Computed values

With rev-vdW-DF2, we obtain for cleavage of SiH3Cl* into SiH2Cl* + H* on a NbSi2(10-12) slab terminated by Si and pre-covered by 7.8 CH3O per nm² (1.53 nm² of surface per periodic cell) (remark: this method missed its lab check on clean surfaces' barriers; the surface itself rearranges; the layer rearranges into a higher form than its reference, and a lower one may exist; the barrier may be far too high, as the top wasn't joined to the reactant; no saddle, as the path falls straight to the products) an energy of the proposed path's top above the separately adsorbed products of 0.80 eV and an energy of the proposed path's top relative to the gas-phase reactant of 0.57 eV.